First-principles data

In₃Na₂Br₅ (C2/m, monoclinic) was studied in PBEsol, where its static permittivity equals 17.9.
Within r²SCAN, InGa4P2Bi3 (I-4m2) is found to have an energy of formation of -0.12 eV/atom.
Within r²SCAN, Mn₃Nb₂Ta (P4/mmm, tetragonal) is found to have a density of states within about 0.2 eV of the Fermi level of 0.286 states/eV per atom.
Within HSE06, Al₂CuMo (P4/mmm, tetragonal) is found to have a transverse speed of sound in a polycrystal of 3.941 km/s and an elastic Debye temperature of 539.8 K.
Ni₈ReCr (P4/m, tetragonal) was studied in BEEF-vdW, where its energy of formation equals -0.01 eV/atom.
CdIn4P4Se (R3m) was studied in evGW0@r²SCAN, where its computed smallest direct gap equals 1.227 eV.
Sn3SeS5 (P3m1) (-0.75% biaxial strain in the (0001) plane) was studied in HSE06+D3(BJ) (remark: without LO-TO splitting), where its top optical phonon equals 377 cm-1.
AgRbS (P6₃/mmc, hexagonal) was studied in PET-OMat-S+D3(BJ) (machine-learned potential), where its shear modulus (Hill average) equals 19.77 GPa, its Young's modulus (Hill average) equals 49.76 GPa, its elastic constant C11 equals 81.95 GPa, its elastic constant C12 equals 38.35 GPa, its elastic constant C13 equals 12.80 GPa and its elastic constant C33 equals 43.65 GPa.
In₄N₂PAs (Cm, monoclinic) was studied in r²SCAN, where its lattice constant a equals 13.13 Å, its lattice constant b equals 3.855 Å, its lattice constant c equals 6.712 Å, its density equals 5.881 g/cm³, its mean distance to the nearest neighbour equals 2.284 Å and its β of the conventional cell equals 99.64 °.
Within r²SCAN, Al₄ScAs₅ (I-4, tetragonal) (same cell size and shape as GaAl₄As₅) is found to have a mean distance to the nearest neighbour of 2.441 Å and a mean distance from the Sc site to its 4 nearest neighbours of 2.589 Å.
Within HSE06, CoLaGe₃ (I4mm, tetragonal) is found to have a density of states within about 0.2 eV of the Fermi level of 0.272 states/eV per atom.
Hg₂CdBeTe₄ (I-4, tetragonal) was studied in HSE06, where its highest zone-centre vibration of the computed cell equals 422.9 cm⁻¹ and its energy of mixing from BeCd3Te4 and BeHg3Te4 in the I-42m structure equals 0.992 meV/atom.